Simulation summary

crystal; symmetry; theory; states at the Fermi level [per eV per atom]
Ga2LaRh2; I4/mmm; r²SCAN; 0.43